Simulation summary

We ran r2SCAN+rVV10 on RuLiCl$_2$F$_4$ (space group P-42$_1$m, no. 113) and found that its formation energy is -1.9 eV/atom. We ran DFT-r2SCAN on Cr$_2$As (space group P4/nmm, no. 129) and found that its formation energy is -0.2 eV/atom. We ran DFT-r2SCAN on a random alloy of Si0.969C0.031 (space group Fd-3m) and found that its formation energy is 0.0 eV/atom. We ran DFT-r2SCAN on a substitutionally disordered alloy of YMgZn$_{0.762}$Al$_{0.238}$ (space group P-62m, no. 189) and found that its formation energy is -0.3 eV/atom. When BiCaO$_3$ (space group R3, no. 146) is calculated with DFT-r2SCAN, the formation energy is -2.0 eV/atom. We ran DFT-r2SCAN on orthorhombic RuZrP and found that its formation energy is -1.2 eV/atom. We ran DFT-r2SCAN on a substitutionally disordered alloy of Ba$_{0.75}$Ca$_{0.25}$Al$_4$ (space group I4/mmm, no. 139) and found that its formation energy is -0.3 eV/atom. When Ti$_4$Sr$_3$BaO$_{12}$ (space group P4/mmm, no. 123) is calculated with DFT-r2SCAN, the formation energy is -3.4 eV/atom. When cementite-type Pd$_3$Si is calculated with DFT-r2SCAN, the formation energy is -0.6 eV/atom. When Pd3Si (Pnma) is measured, the formation enthalpy is -253 kJ/mol (298 K). When a substitutionally disordered alloy of YV$_{0.5}$Al$_{0.5}$O$_3$ (space group Pnma, no. 62) is calculated with r2SCAN+U, the formation energy is -3.5 eV/atom. We ran DFT-r2SCAN on a substitutionally disordered alloy of Bi$_{0.5}$Sb$_{1.5}$MgO$_6$ (space group P4$_2$/mnm, no. 136) and found that its formation energy is -1.8 eV/atom. We ran r2SCAN+rVV10 on a substitutionally disordered alloy of Mg$_{0.886}$Zn$_{0.114}$Te (space group P6$_3$mc, no. 186) and found that its formation energy is -1.0 eV/atom. We ran DFT-r2SCAN on a random alloy of Ti0.5Cr0.5Rh3 (space group Pm-3m) and found that its formation energy is -0.4 eV/atom. We ran r2SCAN+rVV10 on SnTl$_3$Cl$_7$ (space group Cm, no. 8) and found that its formation energy is -1.2 eV/atom. We ran DFT-r2SCAN on BaSnF6 (space group R-3, no. 148) and found that its formation energy is -3.4 eV/atom. When Ga$_3$CuAs$_2$Se$_2$ (space group P-4m2, no. 115) is calculated with DFT-r2SCAN, the formation energy is -0.5 eV/atom.